Calculated properties

Compound & Symmetry & Functional & Result \\
\hline
CsInTe2 & No. 119 & r2SCAN & magnetic moment 0.00 μ_B/atom \\
NaLi3(BF4)4 & No. 10 & r2SCAN, of the electrons alone, at long wavelengths & refractive index 1.339; linear birefringence 0.001 \\
TlSe-type TlInS2 & No. 140 & r2SCAN+rVV10 & density ρ 6.29 g/cc; E_coh per atom 3.47 eV per atom \\
Li2BaBi2 & No. 129 & r2SCAN & formation enthalpy -0.83 eV per atom \\